Computed values

(0001) surface of wurtzite CoO bearing 5.7 bridging OH groups per square nanometre, representing cobalt native oxide, reaction O-[C3H9Si]* + Ru(EtCp)2 → O-Ru(EtCp)* + [C3H9Si]EtCp (Ru(EtCp)2 = bis(ethylcyclopentadienyl)ruthenium) at a full inhibitor layer of (dimethylamino)trimethylsilane (bound by SiMe3(NMe2) + H* → SiC3H9* + C2H7N; 2.8 per nm²), 1.40 nm² cell by optB88-vdW//r²SCAN+rVV10 (remark: not checked against measurements; from a constrained structure, not a true saddle; this method nearly closes the oxide's gap) → transition-state energy (relative to the separated reactants) 5.51 eV, activation barrier (from the adsorbed state) 6.32 eV